First-principles data

With r2SCAN+rVV10 with HSE06 band edges, we obtain for a hexagonal Ti2GaC (0001)/hexagonal K3Bi (0001) stack (remark: this method failed a lab check: a barrier's change between two metals on one substrate) an electron injection barrier of -0.22 eV and a hole injection barrier of 0.28 eV.

With r2SCAN+SOC, we obtain for holes in Ca3Si2O7 (tricalcium disilicate) in Ima2 (remark: The holes are so heavy that they may hop rather than move in bands, which the calculation assumes) a peak τ-scaled power factor σS²/τ at 300 K of 5.5 ×10¹⁰ W/(m K² s).

Calculations on SnHfK2Te4 in P2/m with r2SCAN+rVV10 shifted to the HSE06 gap yield an optical constant n at 589 nm of 2.64.

With r²SCAN, we obtain for the 197Au Mössbauer spectrum of Zn2Au2Ca3P4 in P-3m1 a quadrupolar splitting for Au of 6.07 mm/s, an electric field gradient V_zz at Au of 57.3 ×10²¹ V/m² and an EFG asymmetry (Au) of 0.00.

With r2SCAN with HSE06 band edges, we obtain for an oxygen interstitial (O(i)) in Bi2SrO6 in P-31m (chemical potentials set by the host's decomposition products) a defect formation energy ΔH_D,q (q = +3, E_F = E_V) of -2.47 eV, a defect formation energy ΔH_D,q (q = +2, E_F = E_V) of -1.56 eV and a defect formation energy ΔH_D,q (q = +1, E_F = E_V) of -0.60 eV.

With r2SCAN+U, we obtain for Mn8AgLa7O23 in Pm a net magnetization of 0.82 μB per atom.

With r²SCAN, we obtain for alpha-cuprous aluminum tetrachloride a vibrational free energy at 200 K of 8 meV atom⁻¹.

With r2SCAN+SOC, we obtain for Co2Fe5 in P-1 an orbital contribution to the Co magnetic moment with spins oriented along [1 −0.17 −0.19] of 0.074 μ_B and an orbital contribution to the Co magnetic moment with spins oriented along [1 0.56 0.65] of 0.074 μ_B.

With r²SCAN, we obtain for the 197Au Mössbauer spectrum of Ga3AuY4 in Pmm2 a quadrupolar splitting for Au of -2.30 mm/s, an electric field gradient V_zz at Au of -19.6 ×10²¹ V/m² and an EFG asymmetry (Au) of 0.83.

With r2SCAN with HSE06 band edges, we obtain for a barium interstitial (Ba(i)) in Y2Ba3O6 in I4/mmm (growth conditions giving the lowest defect formation energy) (remark: further charges may be stable) an E_form (E_F at midgap) of -1.17 eV.

With HSE06+SOC, we obtain for holes in Sn2S3 (tin sesquisulfide) in P21/m a peak thermoelectric power factor per relaxation time at 600 K for a thermopower magnitude of 100 μV/K or more of 17 ×10¹⁰ W/(m K² s).

Calculations on Au2BaGeS4 in C2221 with r²SCAN yield an electric field gradient V_zz at Au of -47.0 ×10²¹ V/m² and an EFG asymmetry (Au) of 0.18.

With r²SCAN, we obtain for RbAuI4O12 in C2 a Rb RMS displacement per axis at 298 K of 0.143 Å, an Au RMS displacement per axis at 298 K of 0.102 Å, an I RMS displacement per axis at 298 K of 0.109 Å and an O RMS displacement per axis at 298 K of 0.140 Å.

With r²SCAN, we obtain for Ga5P3Te2S in Pmm2 a Ga RMS displacement per axis at 298 K of 0.095 Å, a P RMS displacement per axis at 298 K of 0.086 Å, a Te RMS displacement per axis at 298 K of 0.096 Å and a S RMS displacement per axis at 298 K of 0.114 Å.

Calculations on MnP4O11 in P21/c (calculated at 300 K) with r2SCAN+U yield a lattice thermal conductivity along the a axis of 1.1 W/m·K and a lattice thermal conductivity along the c axis of 1.3 W/m·K.

With r2SCAN+SOC, we obtain for AuPd2V in Cmcm a MAE per unit volume of 0.086 MJ/m³ and a magnetocrystalline anisotropy (MCA) of 0.033 meV per magnetic atom.

Calculations on VNbTi in P4/nmm with r2SCAN+SOC yield a MAE per unit volume of -0.090 MJ/m³ and a magnetocrystalline anisotropy (MCA) of -0.028 meV per magnetic atom.

Calculations on Ir2NbHfCa in I-4m2 with r²SCAN yield an electric field gradient V_zz at Hf of 27.3 ×10²¹ V/m².

With r2SCAN+rVV10, we obtain for IrBaSi in P4/nmm a Ba 5p orbital occupancy per atom of 6.0, a band center ε_5p − E_F of occupied Ba states of -14.08 eV, an Ir 5d orbital occupancy per atom of 8.2, a band center ε_5d − E_F of occupied Ir states of -3.49 eV, a Si 3p orbital occupancy per atom of 3.2 and a band center ε_3p − E_F of occupied Si states of -3.52 eV.

With r2SCAN+rVV10 with HSE06 band edges, we obtain for C2/m TaSb2(20-1) on Pbca ZnAs(001) (remark: this method failed a lab check: a barrier's change between two metals on one substrate) an electron injection barrier of 0.70 eV and a hole injection barrier of 0.20 eV.

Calculations on Cd2AuLa in Cmcm with r²SCAN yield a magnitude of the Au quadrupole coupling constant of 355 MHz and a highest Au NQR frequency of 177 MHz.

Calculations on Na on Ga2AsSb(001) with r²SCAN yield a specific interfacial energy of -1.16 J/m².

With r2SCAN with HSE06 band edges, we obtain for the InBi/β-Ga2O3 (-201) metal-semiconductor junction (remark: this method failed its lab check) an electron injection barrier of 0.18 eV and a hole injection barrier of 4.00 eV.

Calculations on Mo on Sb's site in LiSbF6 in R-3 (in the growth that favours it most) with r2SCAN with HSE06 band edges yield a defect formation energy ΔH_D,q (q = 0, E_F = E_V) of 0.01 eV.